First-principles data

[r²SCAN+rVV10] β-Si3N4(0001) with 6.0 NH2 and 6.0 NH per nm², etch step (*N)2SnF2 + HCl(g) → (*N)SnClF2 + *NH (HCl breaking the Sn-N back bond; once the site has reacted with 1 HF; Sn in place of the reacting Si atom; the site also has a dative bond to *NH2), 1.50 nm² cell (remark: a proton is already shared or passed in the adsorbed state): zero-point vibrational energy (ZPVE) correction to the barrier height from the adsorbed state = -0.16 eV, ΔE_ZPE of adsorption into the pre-reaction state = 0.18 eV
[r²SCAN+rVV10] a-SiO₂ at a surface coverage of 4.1 OH/nm², reaction O-H* + SiI4 → O-SiI3* + HI (first ligand exchange), periodic cell with a 1.45 nm² cross section (remark: one patch of a glass that a learned potential made): ZPE contribution to Ea (from the adsorbed state) = -0.03 eV, ZPE(TS) − ZPE(separated reactants) = -0.02 eV, change in zero-point energy upon adsorption, before any reaction = 0.01 eV, ZPE contribution to ΔE_rxn (separated products relative to separated reactants) = -0.15 eV
[r²SCAN+rVV10] H-covered Ge(111), reaction GeH3SiH3(g) + H* → GeH3* + SiH4(g) (exchange with a surface group; the molecule's Ge atom gives one of its own H atoms to the leaving group, and takes the surface's) at a surface Ge atom, 1.25 nm² slab cell: ZPE(TS) − ZPE(adsorbed state) = -0.07 eV, ZPE correction to the apparent activation barrier, measured from the separated reactants = -0.05 eV, ZPE(adsorbed state before reaction) − ZPE(separated reactants) = 0.02 eV, ZPE(separated products) − ZPE(separated reactants) = -0.01 eV